bare W(110) slab, C atom (bonded to 2 C and F, and to W of the surface; one of 2 alike) of intact adsorbed hexafluorobutadiene, coverage 0.88 per nm²; PBEsol ΔSCF on r²SCAN+rVV10 geometries (remark: its lab check passed, but had no case like this; at best metastable, as a reacted form is lower); C 1s binding energy (referenced to the Fermi level, calibrated to one measured line): 286.01 eV
amorphous Al2O3 with 7.2 OH per nm², C atom (in C11H24N3Zr; bonded to H, 2 C and Zr; one of 5 alike) of reacted ZrCp(NMe2)3 (turned into C11H24N3Zr (with H from the slab, on O)), coverage 0.45 per nm²; HSE06 ΔSCF on r²SCAN+rVV10 geometries (remark: its lab check passed, but had no case like this; one small patch, and a learned potential made the glass; the surface is metastable, as it has a lower form; other products may be lower); C 1s binding energy (referenced to the vacuum level of the adsorbate-free surface, calibrated to one measured line): 290.49 eV
Mo(110)-(2×1) with 0.5 ML of O in threefold hollow sites, C atom (in C4H10N; bonded to 3 H and C; C-C 1.52 Å) of reacted Hf(NEt2)4 (split into C12H30HfN3 (on O) and C4H10N (on Mo)), coverage 0.55 per nm²; RPBE ΔSCF on r²SCAN+rVV10 geometries (remark: its lab check passed, but had no case like this; other products may be lower); C 1s binding energy (referenced to the Fermi level, calibrated to one measured line): 284.64 eV
bare Rh(111) slab, C atom (in C2H6Al; bonded to 3 H and Al) of the adsorbed product of the step AlMe3 → AlMe2* + Me*, coverage 1.01 per nm²; PBEsol ΔSCF on r²SCAN+rVV10 geometries (remark: its lab check passed, but had no case like this; the product may have lower forms); C 1s binding energy (referenced to the Fermi level, calibrated to one measured line): 283.48 eV
HfO2(-111) (monoclinic, clean surface), C atom (bonded to 3 H and Al; C-Al 1.99 Å) of intact adsorbed AlMe3, coverage 0.76 per nm²; r²SCAN ΔSCF on r²SCAN+rVV10 geometries (remark: its lab check passed, but had no case like this); C 1s binding energy (referenced to the vacuum level of the adsorbate-free surface, calibrated to one measured line): 288.27 eV
Si(100)-(2×1):H,OH with one of each on every dimer and all OH along the same edge of the row, C atom (in a molecule with no bond to the surface; bonded to H and 2 N) of intact adsorbed imidazole, coverage 0.85 per nm²; PBEsol ΔSCF on r²SCAN+rVV10 geometries (remark: the surface is metastable, as it has a lower form); C 1s binding energy (referenced to the vacuum level of the adsorbate-free surface, calibrated to one measured line): 291.46 eV
bare Ru(0001), C atom (in C14H18Ru; bonded to 2 C and Ru, and to Ru of the surface) of reacted Ru(EtCp)2 (rearranged), coverage 0.99 per nm²; RPBE ΔSCF on r²SCAN+rVV10 geometries (remark: its lab check passed, but had no case like this; other products may be lower); C 1s binding energy (referenced to the Fermi level, calibrated to one measured line): 283.84 eV
bare Cu(111), C atom (in C2H5; bonded to 2 H and C, and to 3 Cu of the surface) of the adsorbed product of the step ZnEt* → Zn* + Et* (earlier: ZnEt2 dissociates at its bond to Et), coverage 1.14 per nm²; r²SCAN ΔSCF on r²SCAN+rVV10 geometries (remark: its lab check passed, but had no case like this; the product may have lower forms); C 1s binding energy (referenced to the Fermi level, calibrated to one measured line): 283.69 eV
bare Ir(111) slab, C atom (in C2CoNO3; bonded to O and Co, and to Ir of the surface) of reacted Co(CO)3(NO) (split into C2CoNO3 (on Ir) and CO (on Ir)), coverage 0.98 per nm²; RPBE ΔSCF on r²SCAN+rVV10 geometries (remark: its lab check passed, but had no case like this; other products may be lower); C 1s binding energy (referenced to the Fermi level, calibrated to one measured line): 285.46 eV
surface-hydroxylated m-ZrO2(-111) (4.5 OH_br/nm²), C atom (bonded to H, C and N; 1.6 Å above the adsorbate-free surface's top heavy atom) of intact adsorbed imidazole, coverage 0.75 per nm²; PBEsol ΔSCF on r²SCAN+rVV10 geometries (remark: its lab check passed, but had no case like this); C 1s binding energy (referenced to the vacuum level of the adsorbate-free surface, calibrated to one measured line): 290.62 eV
non-passivated (11-20) surface of 4H-SiC, surface C atom (bonded to 3 Si, and to Si of the adsorbate; 0.1 Å above the adsorbate-free surface's top heavy atom) beside reacted SiMe3Cl (split into C2H6ClSi (on C and Si) and CH3 (on Si)), coverage 0.93 per nm²; HSE06 ΔSCF on r²SCAN+rVV10 geometries (remark: its lab check passed, but had no case like this; other products may be lower); C 1s binding energy (referenced to the vacuum level of the adsorbate-free surface, calibrated to one measured line): 288.76 eV; C 1s binding energy shift relative to the substrate peak: 0.87 eV
bare β-Si3N4(0001), C atom (bonded to N and 3 C; C-N 1.51 Å, C-C 1.52 to 1.53 Å) of intact adsorbed SiH2(NHtBu)2, coverage 0.67 per nm²; r²SCAN ΔSCF on r²SCAN+rVV10 geometries (remark: its lab check passed, but had no case like this; the surface is metastable, as it has a lower form; partly dissociated, with a bond stretched by over 18%; at best metastable, as a reacted form is lower); C 1s binding energy (referenced to the vacuum level of the adsorbate-free surface, calibrated to one measured line): 291.63 eV
hydroxylated wz-ZnO(0001) (5.6 μ-OH nm⁻²), C atom (in C4H9O; bonded to 3 H and C; one of 3 alike) of the adsorbed product of the step OH* + tBuOH → OtBu* + H2O, coverage 0.92 per nm²; HSE06 ΔSCF on r²SCAN+rVV10 geometries (remark: the slab has an unscreened polarization field; the slab's own field lowers the top's lines by roughly 0.2 eV against the substrate's; the product may have lower forms); C 1s binding energy (referenced to the vacuum level of the adsorbate-free surface, calibrated to one measured line): 288.52 eV
a-Ta2O5 functionalized with OH at 4.7 groups/nm², C atom (in C2H6AlO; bonded to 3 H and C) of the adsorbed product of the step O-AlEt2* + H2O → O-AlEt(OH)* + C2H6 (earlier: AlEt3 monomer binds at O-H and loses Et as C2H6), coverage 0.79 per nm²; PBEsol ΔSCF on r²SCAN+rVV10 geometries (remark: its lab check passed, but had no case like this; one small patch, and a learned potential made the glass; the surface is metastable, as it has a lower form; the product may have lower forms); C 1s binding energy (referenced to the vacuum level of the adsorbate-free surface, calibrated to one measured line): 289.12 eV
a-SiO2 functionalized with OH at 4.1 groups/nm², C atom (in C6H16N2Zr; bonded to 3 H and N; one of 2 alike) of the adsorbed product of the step O-H* + O-Zr(NEtMe)3* → (O)2Zr(NEtMe)2* + HNEtMe (earlier: Zr(NEtMe)4 binds at O-H and loses NEtMe as HNEtMe), coverage 0.69 per nm²; r²SCAN ΔSCF on r²SCAN+rVV10 geometries (remark: its lab check passed, but had no case like this; one small patch, and a learned potential made the glass; the surface is metastable, as it has a lower form; the product may have lower forms); C 1s binding energy (referenced to the vacuum level of the adsorbate-free surface, calibrated to one measured line): 290.80 eV
bare NiSi(010), in the setting Pnma, whose b is the shortest axis, C atom (bonded to 3 H and N; one of 4 alike) of intact adsorbed Zr(NEtMe)4, coverage 0.44 per nm²; RPBE ΔSCF on r²SCAN+rVV10 geometries (remark: its lab check passed, but had no case like this; the thin slab distorts; the surface is metastable, as it has a lower form; partly dissociated, with a bond stretched by over 18%); C 1s binding energy (referenced to the Fermi level, calibrated to one measured line): 285.28 eV
unpassivated germanium (100) in the p(2×2) tilted-dimer structure, C atom (bonded to 3 H and N; one of 2 alike) of intact adsorbed HNMe2, coverage 0.78 per nm²; PBEsol ΔSCF on r²SCAN+rVV10 geometries; C 1s binding energy (referenced to the vacuum level of the adsorbate-free surface, calibrated to one measured line): 291.00 eV
pristine AlN(10-10), C atom (in C4F3; bonded to 2 C, and to N of the surface) of reacted hexafluorobutadiene (split into 3 × F (on Al) and C4F3 (on Al and N)), coverage 1.08 per nm²; r²SCAN ΔSCF on r²SCAN+rVV10 geometries (remark: its lab check passed, but had no case like this; other products may be lower; less sure, as electrons probably drifted into a level that the hole pulls down); C 1s binding energy (referenced to the vacuum level of the adsorbate-free surface, calibrated to one measured line): 291.36 eV
hydroxylated anatase TiO2(001) surface (4.7 terminal OH/nm²), C atom (in C4H10AlO; bonded to 3 H and Al) of the adsorbed product of the step O-H* + AlMe2(OiPr) → O-AlMe(OiPr)* + CH4, coverage 0.78 per nm²; PBEsol ΔSCF on r²SCAN+rVV10 geometries (remark: its lab check passed, but had no case like this; the real surface's full reconstruction is left out; the product may have lower forms); C 1s binding energy (referenced to the vacuum level of the adsorbate-free surface, calibrated to one measured line): 288.71 eV
bare Al(111), C atom (bonded to F and 2 C; one of 2 alike) of intact adsorbed hexafluorobutadiene, coverage 0.91 per nm²; PBEsol ΔSCF on r²SCAN+rVV10 geometries (remark: its lab check passed, but had no case like this; at best metastable, as a reacted form is lower); C 1s binding energy (referenced to the Fermi level, calibrated to one measured line): 286.34 eV
clean (010) surface of β-Ga2O3, C atom (bonded to H, N and C; one of 2 alike) of intact adsorbed pyridine, coverage 0.73 per nm²; HSE06 ΔSCF on r²SCAN+rVV10 geometries (remark: its lab check passed, but had no case like this; the surface is metastable, as it has a lower form); C 1s binding energy (referenced to the vacuum level of the adsorbate-free surface, calibrated to one measured line): 292.27 eV
pristine NiAl(110), C atom (bonded to 2 H, N and C) of intact adsorbed EtNH2, coverage 1.08 per nm²; r²SCAN ΔSCF on r²SCAN+rVV10 geometries (remark: its lab check passed, but had no case like this; the hole is probably overscreened in this small cell); C 1s binding energy (referenced to the Fermi level, calibrated to one measured line): 286.30 eV
bare GaN(10-10), C atom (bonded to 3 H and Al; one of 2 alike) of intact adsorbed AlMe3, coverage 1.01 per nm²; r²SCAN ΔSCF on r²SCAN+rVV10 geometries (remark: its lab check passed, but had no case like this; partly dissociated, with a bond stretched by over 18%; at best metastable, as a reacted form is lower); C 1s binding energy (referenced to the vacuum level of the adsorbate-free surface, calibrated to one measured line): 288.36 eV
pristine TiN(100), C atom (in CH3; bonded to 3 H, and to Ti of the surface) of the adsorbed product of the step InMe3 → InMe2* + Me*, coverage 0.86 per nm²; r²SCAN ΔSCF on r²SCAN+rVV10 geometries (remark: its lab check passed, but had no case like this; the product may have lower forms); C 1s binding energy (referenced to the Fermi level, calibrated to one measured line): 282.94 eV
hydroxylated bixbyite Y2O3(111), with 3.1 bridging OH per nm², C atom (in C2H6Al; bonded to 3 H and Al; C-Al 1.99 Å) of the adsorbed product of the step O-H* + AlMe3 → O-AlMe2* + CH4, coverage 0.52 per nm²; HSE06 ΔSCF on r²SCAN+rVV10 geometries (remark: its lab check passed, but had no case like this; the product may have lower forms); C 1s binding energy (referenced to the vacuum level of the adsorbate-free surface, calibrated to one measured line): 287.51 eV
pristine Si0.5Ge0.5(100) with buckled dimers in a p(2×2) arrangement, C atom (in C2H6N; bonded to 3 H and N; one of 2 alike) of reacted Sn(NMe2)4 (split into C6H18N3Sn (on Ge and Si) and C2H6N (on Si)), coverage 0.82 per nm²; r²SCAN ΔSCF on r²SCAN+rVV10 geometries (remark: its lab check passed, but had no case like this; one random arrangement of the alloy; other products may be lower); C 1s binding energy (referenced to the vacuum level of the adsorbate-free surface, calibrated to one measured line): 290.38 eV
bare Ta(110) slab, C atom (in C2H5Zn; bonded to 2 H, C and Zn) of reacted ZnEt2 (split into C2H5Zn (on Ta) and C2H5 (on Ta)), coverage 0.81 per nm²; PBEsol ΔSCF on r²SCAN+rVV10 geometries (remark: its lab check passed, but had no case like this; other products may be lower; a charge-transfer final state, so the main line may lie higher); C 1s binding energy (referenced to the Fermi level, calibrated to one measured line): 283.28 eV